Calculated properties

first intermediate in the aqueous cleavage of the Ge-N bond of GeF3-NHGe(OH)3 (a cluster model of the oxidised surface of a nitride of Ge) by HF, 3 further explicit waters, etchant at 1 mol/L, associative path; at this point: adduct / B3LYP-D4/C-PCM / Ge-N distance (bond to the leaving group) 1.815 Å / Ge-O distance (new bond) 1.968 Å / angle between the new bond and the bond to the leaving group 96 degrees
fourth intermediate in the aqueous cleavage of the Ge-N bond of GeF3-NH2 (a cluster model of the oxidised surface of a nitride of Ge) by HF2⁻, 3 further explicit waters, etchant at 1 mol/L, associative path; at this point: adduct / B3LYP-D4/C-PCM / Ge-N distance (bond to the leaving group) 2.020 Å / Ge-O distance (new bond) 1.892 Å / angle between the new bond and the bond to the leaving group 93 degrees